Calculations on manganese thiochromite (space group C2/m, no. 12) with r2SCAN meta-GGA yield a distance to the convex hull of 32 meV/atom, a cohesion energy of 4.22 eV atom⁻¹ and a ρ of 3.91 g/cm3.
With r2SCAN and r2SCAN+rVV10, we obtain for MoTeS (space group R3m, no. 160) (remark: signs depend on the cell's orientation) a linear EO (Pockels) coefficient r$_{33}$ of -7.41 pm/V, a linear EO (Pockels) coefficient r$_{13}$ of -0.18 pm/V, a linear EO (Pockels) coefficient r$_{51}$ of -0.10 pm/V and a linear EO (Pockels) coefficient r$_{22}$ of 0.04 pm/V.
Calculations on PtAgF$_6$ (space group P$\bar{1}$, no. 2) with r2SCAN meta-GGA (remark: without LO-TO splitting) yield a highest Γ-point phonon frequency of 579 cm⁻¹.
With r2SCAN meta-GGA, we obtain for Zn$_2$P$_2$S$_7$ (space group C2, no. 5) a largest thickness-shear coupling k² of 1.1 %, a maximum effective transverse piezoelectric coefficient e$_{31}$,f of 0.16 C m⁻² and a max. energy harvesting FoM of 0.38 GPa.